Formula & Space group & Case & Functional & Remark & Result \\
\hline
SrLaS2F & P4/nmm & - & HISS+SOC & - & atomic volume 24.1 Å^3/atom \\
Li2SrSnTe2Se2 & Fmm2 & - & LDA & - & alloy formation enthalpy from the I$\bar{4}$2m parent compounds Li$_{2}$SrSnSe$_{4}$ and Li$_{2}$SrSnTe$_{4}$ 11.29 meV/atom \\
trigonal Zn$_{2}$LuSrSi$_{2}$ & P$\bar{3}$m1, trigonal & - & r2SCAN & - & phonon contribution to the basal-plane electrical resistivity at room temperature 34.21 μΩ-cm; ρ$_{c}$ (phonon-limited, 300 K) 270.6 μΩ-cm; λ$_{ep}$ 0.389; 300 K electron mean free path 4.699 nm \\
Ba2AuAs & Fm-3m & - & WC & - & calculated band gap E$_{g}$ 0.50 eV \\
orthorhombic MgLi$_{2}$Br$_{3}$Cl & Amm2, orthorhombic & - & r2SCAN & - & mass per unit volume 3.263 g cm⁻³; ⟨d$_{NN}$⟩ 2.613 Å; lattice parameter a 3.816 Å; lattice parameter b 10.70 Å; unit-cell edge length c 7.812 Å; average nearest-neighbor distance around Br (CN = 4) 2.711 Å \\
SrVNO2 & P4mm & - & HSE06 & - & calculated band gap E$_{g}$ 2.42 eV \\
Ti4Cr & I4/m & +3% biaxial strain in the (001) plane & PBEsol & - & calculated band gap E$_{g}$ 0.00 eV \\
orthorhombic RhY$_{2}$Ge & Amm2, orthorhombic & - & PET-OMAD-S (machine-learned potential) & - & formation energy -0.90 eV/atom \\
triclinic Pb$_{2}$CdZnP$_{3}$As & P1, triclinic & - & MACE-MPA-0 (machine-learned potential) & without LO-TO splitting & ω$_{max}$(Γ) 297 cm^-1 \\
rhombohedral RhNaCl$_{6}$ & R$\bar{3}$, rhombohedral & - & PBEsol+DMFT & - & calculated band gap E$_{g}$ 0.00 eV \\
Ca4Mg2Te5S & C2/m & - & EV93 & - & average ε$_{∞}$ 6.529; n$_{avg}$ (long-wavelength limit, mean over directions) 2.555 \\
tetragonal TaNaCs$_{2}$Se$_{4}$ & I$\bar{4}$2m, tetragonal & - & TM & - & formation energy -1.11 eV/atom \\